Crystal  Space group  Functional  Remark  Formation energy from the elements [eV atom⁻¹]  expt.
tetragonal intermetallic WAl4  I4/m, No. 87  HSE06  -  -0.12  -
cubic intermetallic MoCu2  Fd-3m, No. 227  r2SCAN  -  0.21  -
rhombohedral KBrF2  R-3m, No. 166  HSE06  -  -1.83  -
tetragonal SnSe2 (tin selenide)  I-42d, No. 122  r2SCAN  -  -0.39  SnSe2 (P-3m1): formation enthalpy -121.34 kJ/mol
cubic intermetallic Mg3Sr  Fm-3m, No. 225  MACE-MPA-0 (machine-learned potential)  -  -0.01  -
monoclinic Zn2HfO4 (zinc hafnium oxide)  C2/m, No. 12  revTPSS  doubtful: it includes the strain energy of another functional's geometry  -2.24  -
tetragonal intermetallic Ti2Mn2Al3Ga  I4mm, No. 107  PBEsol  -  -0.32  -
cubic Sr2WAlO6 (strontium tungsten aluminum oxide)  Fm-3m, No. 225  PBEsol  -  -2.83  -
rhombohedral B5P3AsSb  R3m, No. 160  OFR2  doubtful: it includes the strain energy of another functional's geometry  -0.13  -
tetragonal Si2CGe  I-42d, No. 122  r2SCAN  -  0.10  -
YAgSe2  P2/m  PET-OMat-S+D3(BJ) (machine-learned potential)  -  -1.20  -
PbBi2O4  R-3m  r2SCAN+rVV10  -  -1.17  -
triclinic MoWF10 (molybdenum tungsten fluoride)  P-1, No. 2  BEEF-vdW  -  -2.54  -
MnP-type PdGe  Pnma, No. 62  PET-MAD-S 1.6 (machine-learned potential)  -  -0.42  -
tetragonal intermetallic Ti4V  I4/m, No. 87  vdW-DF-C09  doubtful: it includes the strain energy of another functional's geometry  0.08  -
trigonal Sn5PbTe6 (tin lead telluride)  P-31m, No. 162  r2SCAN  -  -0.24  -
monoclinic YSc3S6 (yttrium scandium sulfide)  Cm, No. 8  HSE06+D3(BJ)  -  -2.29  -
LiAlS2  I-42d  rSCAN  -  -1.50  -
orthorhombic PbHg2ZnTe4 (lead mercury zinc telluride)  Pmm2, No. 25  optB88-vdW  -  -0.19  -
orthorhombic intermetallic CuSn5  Cmmm, No. 65  PET-OMat-S (machine-learned potential)  -  0.09  -
monoclinic InGaSe2Te  Cm, No. 8  PET-OMat-S+D3(BJ) (machine-learned potential)  -  -0.40  -
RaPdI6  R-3m  optB86b-vdW  -  -1.10  -
WSi3C4  Amm2  r2SCAN  -  0.12  -
Mg3ZrIr4  P4/mmm  r2SCAN  -  -0.61  -
cubic intermetallic Sr2Au  Fm-3m, No. 225  LDA  -  -0.51  -
tetragonal Li3BiS4 (lithium bismuth sulfide)  I-42m, No. 121  HSE06  -  -0.81  -
tetragonal KCaBN2  I-4m2, No. 119  LDA  -  -0.91  -
trigonal Hf2CN4  P-3m1, No. 164  r2SCAN  -  -1.31  -
orthorhombic TaRuN2 (tantalum ruthenium nitride)  Pmma, No. 51  HSE06  doubtful: it includes the strain energy of another functional's geometry  -0.35  -
InGa6P4Sb3  Cm  PET-OMat-S+D3(BJ) (machine-learned potential)  -  -0.19  -
Al4P3As  R-3m  optB88-vdW  doubtful: it includes the strain energy of another functional's geometry  -0.37  -
orthorhombic ZnSiPBi  I212121, No. 24  PBEsol  -  0.06  -